compound & method & remark & binding energy [meV/Å²] & spacing [Å] & interface dipole [eV] \\
\hline
monolayer BiOI stacked on monolayer MoS2 & r2SCAN+rVV10 & - & 14.1 & 3.62 & -0.0732 \\
monolayer PtTeS stacked on monolayer PbI2 & r2SCAN+rVV10 & - & 11.2 & 3.50 & 0.198 \\
monolayer In2Se3-down stacked on monolayer phosphorene & r2SCAN+rVV10 & - & 15.1 & 3.49 & -0.0525 \\
WSTe on HfSeS & r2SCAN+rVV10 & unreliable, as it has next to no gap & 16.2 & 3.64 & -0.305 \\
ZrSeS on Mo0.5W0.5Se2 & r2SCAN+rVV10 & - & 15.6 & 3.40 & 0.0921 \\
monolayer WSe2 stacked on monolayer W0.5Mo0.5Se2 & r2SCAN+rVV10 & - & 17.5 & 3.55 & -0.0213 \\
monolayer MoSi2N4 stacked on monolayer HfS2 & r2SCAN+rVV10 & - & 16.8 & 3.32 & -0.0919 \\
ZrS2 on Mo0.75W0.25Se2 & r2SCAN+rVV10 & - & 15.7 & 3.41 & 0.103 \\
monolayer BN stacked on monolayer BiOBr & r2SCAN+rVV10 & - & 13.4 & 3.43 & -0.0582 \\
monolayer PtTeSe stacked on monolayer MoSeS & r2SCAN+rVV10 & - & 16.3 & 3.34 & -0.00231 \\
monolayer PtSSe stacked on monolayer HgI2 & r2SCAN+rVV10 & - & 10.5 & 3.58 & 0.0130 \\
monolayer HfNI stacked on monolayer MoSeTe & r2SCAN+rVV10 & - & 16.2 & 3.86 & -0.0806 \\
monolayer InOCl stacked on monolayer MoSTe & r2SCAN+rVV10 & - & 12.0 & 3.63 & 0.330 \\
monolayer CaFI stacked on monolayer WSe2 & r2SCAN+rVV10 & - & 12.7 & 3.70 & -0.0512 \\
monolayer W0.5Mo0.5Se2 stacked on monolayer MoS2 & r2SCAN+rVV10 & - & 17.6 & 3.49 & -0.0339 \\
ZrNI on Mo0.25W0.75Se2 & r2SCAN+rVV10 & - & 16.2 & 3.69 & -0.0739 \\